Calculated properties

formula, symmetry, functional, ΔEf [eV per atom]
Ag4Zn7In4GeTe16, I-4, HSEsol, -0.41
ScNb3O9, C2/c, PBE0, -2.89